DFT results

r2SCAN predicts that La2InGa3Al4 (Amm2) (+1.6% uniaxial strain along [001]) has a mean density of states in a window of roughly ±0.2 eV centred on EF of 0.485 states/eV per atom, a strain energy Es of 1.003 meV per atom and a uniaxial tensile stress (negative in compression) of 0.873 GPa.
r2SCAN predicts that ZrN (zirconium mononitride) (P-62m, #189) (remark: without LO-TO splitting) has a top zone-centre optical mode of 685 1/cm.
OFR2 predicts that Pd2Ba2SiGe5 (Amm2, #38) (+3.6% shear strain between [010] and [100]) has a mean density of states in a window of roughly ±0.2 eV centred on EF of 0.357 states/eV per atom and a shear stress component of 1.069 GPa.
r2SCAN+rVV10 predicts that PtTi4S5Se5 (P3m1, #156) (remark: without LO-TO splitting) has a top zone-centre optical mode of 369 1/cm.